Q: What does HSE06 give for monoclinic Cs2U2ZrSe6 (C2/m)?
A: The calculated smallest direct band-gap energy E_g,dir is 0.51 eV.

Task: estimate the r²SCAN result for La4B6O15 (C2/c).
Answer: avg. Bader vol. (La) 18.0 Å³, avg. Bader vol. (B) 1.2 Å³ and avg. Bader vol. (O) 12.6 Å³

Task: estimate the r²SCAN result for rhombohedral Gd6AmO12 (R-3).
Answer: E_above_hull 0.0 meV/atom, cohesion energy 6.65 eV atom⁻¹, mass per unit volume 8.27 g/cm3 and formation energy with SOC -3.505 eV atom⁻¹

Task: estimate the HSE06 result for SrTcO3 (Pm-3m).
Answer: calculated smallest direct band-gap energy E_g,dir 2.93 eV

Q: What does r2SCAN+rVV10 give for trigonal Y2PoS2 (P-3m1)?
A: The 4d orbital population per Y atom (occupied states) is 1.8, the 6p orbital population per Po atom (occupied states) is 4.7, the polonium 6p band centre (filled states only, valence band top at zero) is -1.62 eV, the 3p orbital population per S atom (occupied states) is 4.7 and the sulfur 3p band centre (filled states only, valence band top at zero) is -2.90 eV.

Task: estimate the r²SCAN result for rhombohedral Y3CoNi8 (R-3m).
Answer: avg. Bader vol. (Y) 14.3 Å³, avg. Bader vol. (Co) 14.9 Å³ and avg. Bader vol. (Ni) 14.0 Å³

Q: What does r²SCAN give for orthorhombic Cs2Zn2F7 (Cmmm)?
A: The magnetic moment is 0.00 Bohr magnetons per atom.

Q: What does HSE06 give for KCoRuCl6 (C2)?
A: The magnitude of the largest Co magnetic moment within atomic spheres is 2.68 μ_B and the magnitude of the largest Ru magnetic moment within atomic spheres is 0.75 μ_B.

Q: What does HSE06 give for gamma-SeO2 (Pmc21)?
A: The calculated smallest direct band-gap energy E_g,dir is 5.28 eV and the calculated band gap including spin-orbit coupling is 5.11 eV.

Task: estimate the r2SCAN+rVV10 result for tetragonal Sr4SnSe5 (I4).
Answer: shear elastic modulus 27.7 GPa, Young's modulus 68.9 GPa, lateral contraction ratio ν 0.24, mass per unit volume 4.78 g/cm3, bulk modulus 44.9 GPa and universal anisotropy index A^U 1.1

Q: What does r²SCAN give for trigonal TiV3Al2C2 (P3m1)?
A: The L* is 73, the CIE a* is -1, the color parameter b* is -1 and the colour coordinate C* (CIELAB) is 1.

Q: What does r²SCAN give for orthorhombic TaNb12Rh3 (Pmmm)?
A: The L* is 85, the CIE a* is -1, the color parameter b* is 2 and the colour coordinate C* (CIELAB) is 2.